First-principles data

formula  symmetry  method  result
C7H4BrN  P21/c, No. 14  r²SCAN+rVV10  electrons per atom (filled shells, C 2p) 2.8; band centre from the valence band top (filled shells, C 2p) -4.32 eV; electrons per atom (filled shells, H 1s) 0.7; band centre from the valence band top (filled shells, H 1s) -5.22 eV; electrons per atom (filled shells, N 2p) 3.5; band centre from the valence band top (filled shells, N 2p) -2.82 eV
Y2RuIrGa  Imm2  DFT (r2SCAN)  mean Bader basin volume (Y) 15.4 Å³; mean Bader basin volume (Ru) 24.6 Å³; mean Bader basin volume (Ir) 27.2 Å³; mean Bader basin volume (Ga) 17.5 Å³
NbNiRuPt  Pmmm, No. 47  DFT (r2SCAN)  reflectance (450 nm) 63 %; reflectance (550 nm) 65 %; reflectance (633 nm) 65 %; reflectance (650 nm) 65 %
Mg2Pd4Ag3  C2/m, No. 12  DFT (r2SCAN)  shear modulus 40.1 GPa; Young's modulus 108 GPa; Poisson ratio 0.35; density 9.19 g/cm³; hydrostatic bulk modulus 121 GPa; universal anisotropy index 1.3